DFT results

Calculations on tetragonal copper(I) vanadate (I$\bar{4}$2m, #121) with r2SCAN yield a net magnetic moment of 0.0 μB/atom.
With r2SCAN, we obtain for cubic Ni$_{20}$InSn$_{2}$B$_{6}$ (nickel indium tin boride) (Fm$\bar{3}$m, #225) a net magnetic moment of 0.0 μB/atom.
Calculations on orthorhombic LaB$_{3}$C$_{3}$ (Cmme, #67) with r2SCAN yield a net magnetic moment of 0.0 μB/atom.
Calculations on rhombohedral ordered ZnTe$_{0.25}$S$_{0.75}$ (R3m, #160) with r2SCAN yield a net magnetic moment of 0.0 μB/atom.
Calculations on ThTe4 (I422) with r²SCAN+rVV10 yield a net magnetic moment of 0.0 μB/atom.
Calculations on Pb2Zr6N5 (R-3m) with r²SCAN+rVV10 yield a net magnetic moment of 0.0 μB/atom.
With HSE06, we obtain for monoclinic Al$_{3}$CdSiN$_{5}$ (P2$_{1}$, #4) a net magnetic moment of 0.0 μB/atom.
Calculations on monoclinic CuMg$_{2}$AlTe$_{4}$ (copper magnesium aluminum telluride) (Pc, #7) with r²SCAN+rVV10 yield a net magnetic moment of 0.0 μB/atom.
With r2SCAN, we obtain for hexagonal Ti$_{4}$In$_{2}$GaC$_{2}$ (titanium indium gallium carbide) (P6$_{3}$/mmc, #194) a net magnetic moment of 0.0 μB/atom.
With r²SCAN+rVV10, we obtain for tetragonal LaSr$_{3}$SbTe$_{3}$ (P4/mmm, #123) a net magnetic moment of 0.0 μB/atom.
Calculations on MgGa2SiN4 (I-42m) with r2SCAN yield a net magnetic moment of 0.0 μB/atom.
Calculations on orthorhombic Mn$_{7}$Si$_{2}$B$_{6}$ (Pmmn, #59) with r2SCAN (remark: the magnetic order is undecided) yield a net magnetic moment of 0.6 μB/atom.
With r2SCAN, we obtain for hexagonal HfV$_{2}$ intermetallic (P6$_{3}$/mmc, #194) (remark: the magnetic order is undecided) a net magnetic moment of 0.0 μB/atom.
Calculations on rhombohedral Mg$_{2}$Ba$_{2}$As$_{2}$S (R$\bar{3}$m, #166) with r²SCAN+rVV10 yield a net magnetic moment of 0.0 μB/atom.
Calculations on cubic Co$_{17}$Ni$_{12}$ intermetallic (I$\bar{4}$3m, #217) with r2SCAN yield a net magnetic moment of 1.4 μB/atom.
With r2SCAN, we obtain for CsGaSb4Si2S12 (P-42c) a net magnetic moment of 0.0 μB/atom.